Calculated properties

Crystal	Case	Method	Remark	Log10 of the net rate per site in s⁻¹, ignoring competing reactions (150 °C)	Log10 of the net rate per site in s⁻¹, ignoring competing reactions (250 °C)	Log10 of the net rate per site in s⁻¹, ignoring competing reactions (350 °C)
amorphous SiO2 surface with an OH density of 4.1 nm⁻²	reaction O-H* + Ru(EtCp)2 → O-Ru(EtCp)* + EtCpH (Ru(EtCp)2 = bis(ethylcyclopentadienyl)ruthenium) at a full inhibitor layer of pivalic acid (bound by tBuCOOH + OH* → C5H9O2* + H2O; 2.8 per nm²), 1.45 nm² supercell, gas pressure 10 Pa	transition-state theory on r2SCAN+rVV10	not checked against measurements; one patch of a glass that a learned potential made; the slab has a lower form; with estimated vibrations	-36.1	-29.9	-25.6